Formula	Space group	Method	net magnetic moment μ [μ_B/atom]
tetragonal CaPdCoAs2	#115	PBE	0.00